DFT results

We ran r²SCAN on a neutral Pb-on-Pd antisite defect (PbPd) in O2 Pb1 Pd1 (Imma, #74) (supercell size: 32 atoms) (remark: doubtful: the average over energy may be far from the value at the Fermi level itself, and can even change the other way) and found that its near-Fermi-level density of states (DOS, window half-width ≈ 0.4 eV) is 0.065 states/eV per atom.
We ran PBEsol on a neutral O-site vacancy (v_O) in Cu3 O12 V4 Y1 (Im-3, #204) (supercell size: 40 atoms) and found that its near-Fermi-level density of states (DOS, window half-width ≈ 0.4 eV) is 0.426 states/eV per atom, its spin polarisation in the vicinity of the Fermi level is 48.21 %, its net spin magnetisation per cell is 5.365 μB and its largest on-site spin moment is 0.797 μB.